GGA-PBE predicts that the (112) surface of zirconium palladium hydride (Zr2PdH2) (I4/mmm, #139) has a work function of 3.3 eV.
r²SCAN+rVV10 predicts that the (010) surface of Nb2O4BrCl (Pmn21, #31) has a semilocal ionisation energy of 7.81 eV and a semilocal electron affinity of 5.81 eV.
GGA-PBEsol gives Tl displaced from its lattice site in InP an energy of the Frenkel pair of 4.74 eV and a pair's relaxation volume of -7.65 Å³.
vdW-DF-cx predicts that La2PI2 (P-3m1, #164) has a volume of 34 Å³/atom.
VASP (PBE) gives the WC/HfO2/SiO2 stack (t_HfO2 = 2 nm, t_SiO2 = 0.4 nm) with 1 cap-plane Sc and 3 oxygen-plane N atoms a threshold voltage of 0.338 V, a log10 of the gate leakage of -3.18 A/cm², a channel charge of 6.98 10¹²/cm² and an effective work function of 4.53 eV.
r²SCAN+rVV10 predicts that sodium silver tantalum sulfide (NaAg2TaS4) (Fmm2, #42) has a volume of 22 Å³/atom.
r²SCAN+U, scaled to measurement gives lithium magnesium zirconium oxide (Li2MgZrO4) (P2/c, #13) an energy of Mn⁴⁺'s ²E line from r2SCAN+U of 1.85 eV.
HSE06 hybrid DFT gives Sc4O4SeS (P-6m2) a calculated least direct gap of 2.79 eV.
r²SCAN+rVV10 gives IrB2 (C2/m) a net moment of 0.0 μB/atom.
r2SCAN meta-GGA gives KPd3In2 (P6/mmm) a density of 7.63 g/cm³, an energy above competing phases of 30 meV/atom, a cohesive energy of 3.45 eV/atom and a states at Fermi level of 0.44 per eV per atom.
VASP (PBEsol with hybrid band edges) predicts that Li-doped CuI (10^15 cm⁻³) grown at 250 °C with an anion share of 1 has a log10 of the holes per cm³ of 19.19 and a log10 of the compensating charge per cm³ of 16.81.
r²SCAN+rVV10 predicts that PaGeSe (I4/mmm, #139) (remark: the magnetic order is undecided) has a largest atomic moment of 0.22 μB, a magnetisation of 0.05 T, a size of the spin polarisation at Fermi level of 32 % and a lead of parallel spins over the best other order of 1 meV per magnetic atom.
r2SCAN meta-GGA predicts that neodymium platinum antimonide (NdPtSb) (P63/mmc, #194) has an energy of formation of -1.3 eV/atom.
PySCF (B3LYP, small basis) gives HF with TFA additive at 240 °C, 3000 Pa (remark: the pressure is the additive's, beside 1,000 Pa of HF) a helper's saddle energy on nitride of -0.44 eV, a helper's share of the nitride's rate of 0.79, a helper's saddle energy on oxide of 0.11 eV, a log10 of the nitride's etch rate in nm/min of -1.64 and a log10 of the selectivity for nitride of 2.53.
HSE06 hybrid DFT predicts that elpasolite Cs2NaYBr6 (Fm-3m) has a calculated least direct gap of 5.47 eV.
VASP (PBEsol) predicts that Zn-doped (10^17.55 cm⁻³) GaSe alloyed with 50% InSe and grown at 650 °C with an anion share of 1 (remark: in holes, at the solubility limit) has a log10 of the doping limit per cm³ of 17.23.
HSE06 hybrid DFT predicts that ThZn2Ge4O12 (P4/nbm, #125) has a net moment of 0.0 μB/atom.
VASP (HSE06 on PBE+U geometries) gives C–Si in Al18Ga18N36 a level above the valence edge of 0.6382 eV, a barrier to hole capture of 0.00842 eV, a DLTS peak temperature of 307 K and a radiative electron capture coefficient of 2.47 10⁻¹³ cm³/s.
Our DFT code (PBEsol) predicts that Si: the Si(001) surface with 1 P and 1 H added, structure 347be5 has an energy from the start of -0.51 eV.
Our DFT code (PBE, five facets) predicts that NiSi2 (C1) at Si richness 0.7 has a share of {100} facets of 0.195 %, a share of the leading facets of 57.9 %, a spread of the work function of 177 meV and a mean surface stress of 2.00 N/m.
HSE06, with the vacuum from r²SCAN+rVV10 predicts that the (100) surface of CdSb2O4 (C2/m, #12) has an ionisation energy by HSE06 of 5.36 eV and an electron affinity by HSE06 of 1.97 eV.
r2SCAN meta-GGA predicts that rubidium aluminum oxide (RbAlO2) (I-42d, #122) has a net moment of 0.0 μB/atom.
HSE06 hybrid DFT gives AlCsSiO4 (P31c, #159) a calculated band gap of 6.5 eV.
r²SCAN+rVV10 gives radium telluride (RaTe) (Pm-3m, #221) a density of 7.33 g/cm³ and a cohesive energy of 3.98 eV/atom.